| crystal | space group | system | method | remark | result |
|---|---|---|---|---|---|
| a-GaZnO (Ga:Zn = 5:1) | - | O atom (bonded to 2 Ga; to 3 Ga without the defect; 3.70 Å from the defect) at interstitial H (charge -1; as a hydroxyl; nearest metals Ga at 2.4 Å, Ga at 2.5 Å, Ga at 2.5 Å, Ga at 2.6 Å and Zn at 2.6 Å) | LAK on r2SCAN geometries | such values missed their lab check; a learned potential made the glass; metals trap two of the electrons; includes a lasting rearrangement of the glass | quadrupole coupling C_Q of ¹⁷O -6.00 MHz |
| 4H-SiC (P63mc) with Te on 0.781% of the C sites (3.8×10²⁰ cm⁻³) | - | periodic array of neutral dopants, site beside 4 Si (hexagonal), at the undoped r2SCAN lattice, site symmetry m, no spin-orbit coupling | TASK on r2SCAN geometries | not checked against measurements; another form is close in energy, and other methods may prefer it | shift of the valence band edge on doping (aligned at the host's cores) -0.034 eV; spectral weight kept by the valence band edge 82 %; share of the valence band edge on Te 4.4 %; shift of the conduction band edge on doping (aligned at the host's cores) -0.021 eV; spectral weight kept by the conduction band edge 83 %; share of the conduction band edge on Te 1.4 % |
| amorphous phase of In-Ga-Zn-O with 2:3:1 cation stoichiometry | - | Ga atom (with a share of the trapped electrons; neighbours O at 1.88, 1.90 and 1.91 Å; nearest metal Ga at 2.38 Å; 2.33 Å from the defect) at interstitial H (charge -1; as a hydroxyl; nearest metals Ga at 2.1 Å, Ga at 2.3 Å, In at 2.4 Å, Zn at 2.7 Å and Zn at 3.2 Å) | DFT (r2SCAN) | such values missed their lab check; a learned potential made the glass; the structure isn't a minimum in HSE06; metals trap two of the electrons, and in HSE06 such forms are almost never as stable as charge +1 | quadrupole coupling C_Q of ⁷¹Ga -23.2 MHz; field-gradient asymmetry η 0.78 |
| elementary step HCOOH* → COOH* + H* on I-covered Mo(110) with 5.3 preadsorbed I atoms per nm² | - | simulation cell of 1.12 nm² in the surface plane | rev-vdW-DF2 | the barrier may be too high, as the path starts above the reactants' lowest state; the layer rearranges into a higher form than its reference, and a lower one may exist | C-H distance in the transition state (breaking bond) 1.42 Å; magnitude of the transition state's imaginary frequency (rigid slab) 435 cm-1; net Bader charge on the adsorbate in the transition state -0.92 e; zero-point correction to the forward barrier -0.13 eV |
| a-In-Zn-O (In:Zn = 5:1) containing an O_i defect | - | site hosting a peroxide (O–O) dimer at q = 0, O neighbours In at 2.19, 2.20, 2.64 Å and O neighbours In at 2.13, 2.29 Å, n-type limit with EF at the CBM, O chemical potential from ½O2 | DFT (r2SCAN) | a learned potential made the glass; not checked against measurements, and a related check on crystals missed; one site in one model | formation energy (charge -2) -0.22 eV |
| AlP:C (F-43m, [C] = 1.5×10²¹ cm⁻³, 6.25% of the P sublattice) | - | neutral dopants in a periodic supercell, undoped r2SCAN lattice parameters, without SOC | LAK on r2SCAN geometries | not checked against measurements | Fermi level below the valence band edge (undoped host with as many holes in jellium) 0.205 eV |
| Zn substituting for Al at the Σ3 (111)[1-10] symmetric tilt grain boundary in CsCl-type RuAl | - | 1.62 solute atoms per nm² | LAK + Landauer transport | the same calculation in r2SCAN missed its lab check on pure metals' clean boundaries; may not be converged | specific resistance added to the clean boundary's -0.040 fΩ m²; specific resistance 1.48 fΩ m²; mean electron reflection probability 67.3 %; Landauer conductance per area 0.4535 ×10¹⁵ S/m² |
| the reaction HCOOH* → HCOO* + H* on Rh(211) precovered with 2.8 CH2CHCH2 per nm² | - | 1.07 nm² cell | rev-vdW-DF2 | not checked against measurements | reaction energy (each species adsorbed separately) -0.82 eV |
| an extra Co atom in amorphous MgSiO3 | - | charge 0, mean over cells' lowest sites | DFT (r2SCAN) | not checked against measurements; a learned potential made the glass; the glass settled further in some cells | solution energy (against bulk Co) 2.96 eV; solution energy (against a free Co atom) -1.67 eV |
| gaseous SbO2 | - | name: antimony dioxide | binary-encounter-Bethe (BEB) theory on G0W0 levels//ωB97X-D3(BJ) | not checked against measurements | electron-impact ionization rate coefficient (Maxwellian electrons, kT = 2 eV) 1.5e-16 m³/s; electron-impact ionization rate coefficient (Maxwellian electrons, kT = 3 eV) 1.4e-15 m³/s; electron-impact ionization rate coefficient (Maxwellian electrons, kT = 5 eV) 9.4e-15 m³/s; electron-impact ionization rate coefficient (Maxwellian electrons, kT = 10 eV) 5e-14 m³/s |
| product complex of the gas-phase abstraction Ru(C2H5)Cp(CO)2 + O → Ru(C2H4)Cp(CO)2 + OH | - | total spin 1 | ωB97X-D3(BJ) | - | C-H distance (bond that the reaction breaks) 3.58 Å; C-H Mayer bond order (bond that the reaction breaks) 0.00; O-H distance (bond that the reaction forms) 0.96 Å; O-H Mayer bond order (bond that the reaction forms) 0.97 |
| bixbyite In2O3 | No. 206 | zirconium–magnesium defect pair (Zr_In–Mg_In), charge +1, spin 1/2, on the In site with 6 O at a mean 2.18 Å and the In site with 6 O at a mean 2.19 Å, about C1 symmetry, nucleus: O with 1 Mg at 2.19 Å and 2 In at 2.19 to 2.29 Å, with the most spin | r2SCAN on HSE06 geometries | - | quadrupole coupling eQVzz/h of ¹⁷O -11.3 MHz; net spin on the atom (in its Voronoi cell) 0.662 electrons |
| fluorinated monoclinic HfO2(-111), with 18.3 F per nm² | - | surface F atom (bonded to 2 Hf; 3.0 Å below the adsorbate-free surface's top heavy atom) beside intact adsorbed ZrCp(NMe2)3, coverage 0.76 per nm² | HSE06 ΔSCF on r2SCAN+rVV10 geometries | its lab check passed, but had no case like this; the surface is metastable, as it has a lower form; partly dissociated, with a bond stretched by over 18%; a bond of the surface opens | core-level F 1s binding energy (from the vacuum level of the adsorbate-free surface, calibrated to one measured line) 693.39 eV |
| pristine Cu(110) | - | ordered monolayer of the carboxylic acid C9H18O2 (R-COOH → RCOO* + ½ H2, R = octyl), areal density 4.46 nm⁻², 2-molecule supercell | rev-vdW-DF2 | not checked against measurements | work function of the uncoated surface 4.72 eV |
| amorphous In-Ga oxide (In:Ga = 2:1) | - | O atom (bonded to 3 In and 1 Ga at 1.96 to 2.25 Å), defect-free, quenched sample 5 | DFT (r2SCAN) | such values missed their lab check; a learned potential made the glass | quadrupole coupling C_Q of ¹⁷O -2.14 MHz; field-gradient asymmetry η 0.61 |
| Ru | P63/mmc | cleavage through a sheet of V on Ru sites in the (0001) plane, 3.95 V per nm² or 1 per 4 primitive cells of the plane, neutral cell, cut between atomic planes 2.13 Å apart | RPBE on rescaled r2SCAN geometries | not checked against measurements; may be of another magnetic state | relaxed work of separation (both faces together) 4.92 J/m² |
| wet-etch step in which HF in water breaks the Hf-O bond of the HfO2 cluster model Hf(OH)3-OHf(OH)3 | - | 4 additional explicit waters, etchant concentration 1 mol/L, via initial coordination of the entering group to the metal | r2SCAN-D4/SMD//B3LYP-D4 | this method missed its lab check; the metal has fewer neighbors than in many solids, so may react far more easily than its film; the metal may hold too few waters; ωB97M-V's barriers on metals are below measured ones; forms with a further bridge, which can be much lower, were left out | Gibbs energy barrier at 25 °C (largest rise from the reactants or any minimum reached first) 48.1 kJ/mol; log10 of the Eyring rate per bond in s⁻¹ (25 °C, 1 mol/L of etchant) 4.4 |
| SiHCl3 adsorbed on Si-terminated CoSi2(111) with 3.4 EtCp groups per nm² adsorbed beforehand | - | simulation cell of 1.49 nm² in the surface plane | rev-vdW-DF2 | the layer has a lower arrangement that the search missed | Cl-Si bond length within the adsorbate 2.05 Å; Si-H bond length within the adsorbate 1.47 Å |
| a-InZnO (In:Zn = 1:1) | - | O atom (bonded to 4 Zn; 3.73 Å from the defect) at an O vacancy with one H 3.6 Å away (charge -1; as H on metal; the missing O was bonded to 1 In and 3 Zn; the metals nearest to the vacant site are In at 2.0 Å, Zn at 2.1 Å, In at 2.4 Å, In at 2.6 Å and Zn at 3.1 Å) | DFT (r2SCAN) | not checked against measurements; a learned potential made the glass; it may ionize in a larger cell; metals trap two of the electrons, and in HSE06 such forms are almost never as stable as charge +1; without the cell's charged background, about 0.2 eV higher per unit of positive charge; with the core hole its sign may differ | initial-state O 1s binding-energy shift (relative to its element's mean in the defect-free film) 0.02 eV; initial-state O 1s binding-energy shift (relative to the same atom without the defect) 0.09 eV |
| a-InZnO (In:Zn = 1:5) | - | O atom (bonded to 4 Zn; 3.56 Å from the defect) at interstitial H (charge -1; as a hydroxyl; nearest metals Zn at 2.3 Å, Zn at 2.5 Å, Zn at 2.5 Å, Zn at 2.5 Å and In at 2.8 Å) | HSE06 on r2SCAN geometries | such values missed their lab check; a learned potential made the glass; it may ionize in a larger cell; metals trap two of the electrons, and in HSE06 such forms are almost never as stable as charge +1; includes a lasting rearrangement of the glass | quadrupole coupling C_Q of ¹⁷O 2.71 MHz |
| V_O defect in the interface region of a-La2O3 on a-HfO2 | - | interface 1, depth 4.9 Å into a-La2O3, 4 lanthanum neighbors | hybrid DFT (HSE06) | one site in one model | net spin moment (charge state -1) 1 μB; shortest distance across the vacancy, La-La (charge state -1) 3.75 Å; largest Hirshfeld spin of one atom, on La (charge state -1) 0.27 μB |
| alpha-quartz O2Si | - | potassium–carbon defect pair (K_i–C_O), spin magnetic moments of 0 and 1 μB in charge states +3 and +2, respectively | DD-r2SCAN | it has rearranged away from the named sites; the same atoms are lower as another defect; the pair isn't bound at some charges; an unsure charge correction | mass-weighted displacement ΔQ between the charge states (+3/+2) 9.73 amu^½ Å; largest displacement of an atom between the charge states (+3/+2) 0.74 Å |
| clean Si(001)-2×1 | - | reaction SiH3Cl(g) → SiH2Cl* + H* (dissociative adsorption) at facing atoms of two dimer rows (bare Si and bare Si), 2.36 nm² cell | transition-state theory on r2SCAN+rVV10 | this method missed its lab check on barriers | log10 of the rate constant of crossing the barrier in s⁻¹ (from the adsorbed state, 800 °C) 10.9; log10 of the rate constant of crossing the barrier in s⁻¹ (from the adsorbed state, 1000 °C) 11.0 |
| amorphous phase of In-Ga-Zn-O with 1:4:1 cation stoichiometry | - | Zn atom (bonded to 4 O at 1.89 to 2.15 Å), melt-quench model no. 5, without defects | DFT (r2SCAN) | such values missed their lab check; a learned potential made the glass | quadrupole coupling C_Q of ⁶⁷Zn -29.7 MHz; field-gradient asymmetry η 0.55 |